Calculated properties

(-111)-oriented monoclinic ZrO$_2$ after surface hydroxylation (4.5 × 10¹⁴ OH/cm² in bridging sites), surface O atom (bonded to H and Zr; accepting an H bond from O; 0.4 Å above the adsorbate-free surface's top heavy atom) beside reacted dicobalt hexacarbonyl tert-butylacetylene (rearranged), coverage 0.75 per nm² by r2SCAN+rVV10 (remark: other products may be lower) -> bond length O-H 0.96 Å, bond length O-Zr 2.04 Å, hydrogen-bond length from H to its acceptor (accepted from O) 2.20 Å
4H-silicon carbide, substitutional magnesium impurity at the silicon site complexed with a substitutional phosphorus impurity at the carbon site (MgSi–PC), on the quasi-cubic site of C and the quasi-cubic site of Si, net spin 1 μB at charge 0 and 0 μB at charge -1 by HISS (remark: this method missed its lab check) -> transition level above valence band (0/-1) 1.13 eV, transition level below conduction band (0/-1) 2.55 eV